According to PBEsol, HgNa2S3SeSi (space group Cm, #8) (on the lattice of Ag2HgSiS3Se) (remark: doubtful: a control may not isolate what it is meant to, or may not be quite as described; without LO-TO splitting) has a highest Γ-point phonon frequency of 546 cm-1. At the r²SCAN level, B1 yttrium(III) nitride (-3% uniaxial strain along [001]) (remark: without LO-TO splitting) shows a highest Γ-point phonon frequency of 311 cm-1.